crystal  system  theory  e²qQ/h for ⁶⁹Ga [MHz]  nuclear quadrupole coupling asymmetry η  local spin population from Voronoi analysis [electrons]  atomic s spin population ρ<sub>s</sub> (PAW sphere) [electrons]  spin-up minus spin-down p occupation in the atom's PAW sphere [electrons]  atomic d spin population ρ<sub>d</sub> (PAW sphere) [electrons]
wurtzite GaN  defect pair of manganese substituting for gallium and sulfur substituting for nitrogen, charge +1, spin 2, about Cs symmetry, nucleus: Ga with 4 N at 1.93 to 1.96 Å, 3.28 Å from the atom with the most spin, mean of 2 alike  HSE06  -5.92  0.27  0.011  0.004  0.006  0.002